DFT results

## O_i near the Al₂O₃/GaN(0001) interface, 2.2 Å into the GaN from interface 1, the Ga face, (0001), of GaN against Al2O3, bonded to 4 Ga at charge +2, bonded to 3 Ga at charge -2
HSE06 results
remark: one site in one model; includes a wider rearrangement of the stack; the defect moves or rebonds away from this site; its depth differs with its charge; this method missed its lab check
ε(+1/0) − E_VBM, a-Al₂O₃: 2.28 eV
trap depth below the conduction band of amorphous Al₂O₃, +1/0 transition: 3.16 eV

## an O vacancy near the interface of amorphous Al2O3 on amorphous SiO2, 2.6 Å into the amorphous Al2O3 from interface 1
r2SCAN results
remark: one site in one model; the glass itself may hold the carrier; includes a wider rearrangement of the stack; the same calculation in HSE06 missed its lab check
ε(0/-2) − E_VBM, a-Al₂O₃: 4.20 eV

## substitutional Ga on the As site near the interface of Al₂O₃ on cation-terminated In₀.₅Ga₀.₅As(001), interface 1, upper (001) surface of In₀.₅Ga₀.₅As, cation-terminated, adjoining Al₂O₃: site 2.6 Å within In₀.₅Ga₀.₅As, bonded to 2 Ga + 2 In
HSE06 results
remark: one site in one model; one charge is only metastable; includes a wider rearrangement of the stack; not converged with the cell's size; its depth differs with its charge; this method missed its lab check
ε(+1/0) − E_VBM, a-Al₂O₃: 2.30 eV
trap depth below the conduction band of amorphous Al₂O₃, +1/0 transition: 3.13 eV

## interstitial H near the interface of amorphous Al2O3 on ZnO(11-20), 5.5 Å from interface 1 on the ZnO side, binds 1 O when charged +1 and 3 Zn when charged -1
HSE06 results
remark: one site in one model; one charge is only metastable; this method missed its lab check
ε(+1/-1) − E_VBM, a-Al₂O₃: 2.93 eV
trap depth below the conduction band of amorphous Al₂O₃, +1/-1 transition: 2.51 eV